Simulation summary

Ga1 Nb1 [Cmcm] ((010) biaxial strain, ε_∥ = -1.5%, ε_⊥ = 0) was studied in LDA (remark: doubtful: the average over energy may be far from the value at the Fermi level itself, and can even change the other way), where its DOS within ~0.2 eV of E_F equals 0.251 states/eV per atom.